Q: What does r2SCAN+rVV10 on r2SCAN geometries give for the recoil ejection of HfF5 from the surface of rearranged form of amorphous HfO2 with F, then modified (O replaced by 2 F: 5.0 per nm²) (outward kick normal to the surface on all of HfF5 including shared ligands, 2 Hf-F and 4 F-Hf bonds to the surface, Hf 1.82 Å below the highest atom, A = 1.19 nm², T = 0 K) (remark: not checked against measurements; a learned potential made the glass)?
A: The energy required to fully detach neutral HfF5 without re-optimisation of either fragment is 14.96 eV.